Calculated properties

triclinic Li5NbSi2O9·H2O (space group P1) was studied in HSE06, where its theoretical minimum direct band gap equals 4.45 eV. monoclinic AgTaOCl4 (space group C2/m) was studied in r²SCAN, of the electrons alone, at long wavelengths, where its birefringence magnitude equals 0.276 and its refractive index equals 2.053.